amorphous In-Ga-Zn oxide (In:Ga:Zn = 10:1:1), O atom (bonded to 2 In and 1 Ga; 3.06 Å from the defect) at an O vacancy holding two H (charge 0; as two H on metals; the missing O was bonded to 3 In and 1 Ga; nearest metals Ga at 1.8 Å, In at 2.3 Å, In at 2.4 Å, In at 2.5 Å and In at 3.6 Å)
functional: r2SCAN meta-GGA
remark: such values missed their lab check; a learned potential made the glass; includes a lasting rearrangement of the glass
¹⁷O quadrupole coupling constant (C_Q): 4.59 MHz
quadrupolar asymmetry: 0.20